Calculated properties

crystal, case, theory, remark, result
the reaction CH* → C* + H* on Mo(110) precovered with 10.7 O per nm², 1.12 nm² cell, optB88-vdW//rev-vdW-DF2, "the same calculation in rev-vdW-DF2 missed its lab check on clean surfaces' barriers; the layer has a lower arrangement that the search missed; the layer rearranges into a higher form than its reference, and a lower one may exist", "activation energy from the adsorbed reactant 1.09 eV; change in apparent activation energy relative to the clean surface, both measured from the gas phase 0.40 eV"
reaction Co(acac)* → Co(CH3C(O)CHC(CH2)O)* + H* on Co/Si-terminated CoSi(100), acac: acetylacetonate, rev-vdW-DF2, this method missed its lab check, activation energy from the adsorbed reactant 0.84 eV
decomposition of surface-bound CH2CH to surface-bound CH2C and hydrogen adatom on Cu(111), -, r2SCAN+rVV10//rev-vdW-DF2, the same calculation in rev-vdW-DF2 missed its lab check, activation energy from the adsorbed reactant 0.93 eV
decomposition of surface-bound CH3CH(CH3)OH to surface-bound CH3C(CH3)OH and hydrogen adatom on Ru(0001), -, optB88-vdW//rev-vdW-DF2, the same calculation in rev-vdW-DF2 missed its lab check, "activation energy from the adsorbed reactant 0.92 eV; apparent activation barrier, referenced to the gas-phase reactant -0.05 eV"
the reaction CH3CH2OH* → CH2CH2OH* + H* on Rh(111), -, rev-vdW-DF2, this method missed its lab check, "activation energy from the adsorbed reactant 0.64 eV; apparent activation barrier, referenced to the gas-phase reactant -0.12 eV"
formation of surface-bound Al(Me-amd) and CH3CH(CH2)CH3 species from adsorbed Al(CH3CH(CH2)CH3)(Me-amd) on the Al/Ir-terminated IrAl(110) facet, "Me-amd: N,N'-dimethylacetamidinate", r2SCAN+rVV10//rev-vdW-DF2, the same calculation in rev-vdW-DF2 missed its lab check, activation energy from the adsorbed reactant 0.86 eV
CN_ad → Cad + N_ad on the (111) surface of Ir, -, r2SCAN+rVV10//rev-vdW-DF2, the same calculation in rev-vdW-DF2 missed its lab check, activation energy from the adsorbed reactant 1.57 eV
scission of CH3N(CH)CHCHN(CH2)CH2* into CH3N(C)CHCHN(CH2)CH2* and H* on the (100) face of the δ phase of Ni2Si terminated by Ni (axes b < a < c), -, RPBE//rev-vdW-DF2, -, activation energy from the adsorbed reactant 1.09 eV